Calculated properties

ZnO, N interstitial defect, charge +1, spin 1, about Cs symmetry, nucleus: Zn with 3 O at 1.92 to 1.93 Å and 1 N at 2.07 Å, 2.07 Å from the atom with the most spin, mean of 2 alike | HSE06 | C_Q(⁶⁷Zn): 37.2 MHz | electric field gradient asymmetry parameter: 0.09 | site spin magnetisation (Voronoi-cell integration): 0.049 electrons | N_s↑ − N_s↓ in the atom's PAW sphere: 0.002 electrons | p-orbital spin population in the atom's PAW sphere: 0.021 electrons | d-orbital spin population in the atom's PAW sphere: 0.025 electrons
InGaZnO4 (space group P2/m, no. 10), antisite Zn on the Ga sublattice, Ga and Zn ordered in rows, charge 0, spin 1/2, about Cs symmetry, nucleus: Zn with 5 O at 1.96 to 2.17 Å, 2.07 Å from the atom with the most spin, mean of 2 alike | DD-PBE0 on HSE06 geometries | C_Q(⁶⁷Zn): 19.4 MHz | site spin magnetisation (Voronoi-cell integration): -0.002 electrons